DFT results

(101) face of alpha-cristobalite SiO2 carrying 4.9 hydroxyls per square nanometre as single silanols, C atom (in a molecule with no bond to the surface; bonded to 3 C and Ru; one of 3 alike) of intact adsorbed (2,4-dimethylpentadienyl)(ethylcyclopentadienyl)ruthenium, coverage 0.61 per nm² by HSE06 ΔSCF on r2SCAN+rVV10 geometries (remark: not checked against measurements) => core-level C 1s binding-energy shift (relative to C bonded to 3 C and Ru in gaseous Ru(EtCp)(dmpd), 1.43, 1.43, 1.50 and 2.15 Å from its heavy neighbours) 0.22 eV
Ru(0001), with a quarter layer of O in hcp hollows (2×2), C atom (bonded to 3 H and C; C-C 1.52 Å) of intact adsorbed SiMe3(NEt2), coverage 0.99 per nm² by RPBE ΔSCF on r2SCAN+rVV10 geometries (remark: not checked against measurements; the hole is probably overscreened in this small cell) => core-level C 1s binding-energy shift (relative to C bonded to 3 H and C in gaseous SiMe3(NEt2), after adding the adsorbate-free surface's work function) -0.09 eV
Mo(110) (clean surface), C atom (in C2H6Al; bonded to 3 H and Al) of the adsorbed product of the step AlMe3 → AlMe2* + Me*, coverage 0.89 per nm² by RPBE ΔSCF on r2SCAN+rVV10 geometries (remark: not checked against measurements; the product may have lower forms) => C 1s CLS (reference: C bonded to 3 H and Al in TMAl gas, WF of the adsorbate-free surface added) -1.59 eV
fluorinated (-111) face of monoclinic-phase HfO2 carrying 18.3 fluorine atoms per square nanometer, C atom (bonded to 3 H and C) of intact adsorbed acetic acid, coverage 0.76 per nm² by PBEsol ΔSCF on r2SCAN+rVV10 geometries (remark: not checked against measurements; the surface is metastable, as it has a lower form; a bond of the surface opens) => C 1s core-level shift with respect to C bound to 3 H and another C in gaseous AcOH 0.26 eV